Simulation summary

Crystal	Space group	System	Method	Volume per atom [Å³ per atom]
Pt$_{3}$Ni$_{3}$GeSi$_{2}$	I-4m2, #119	at 2 gigapascals	MACE-MPA-0 (machine-learned potential)	14.5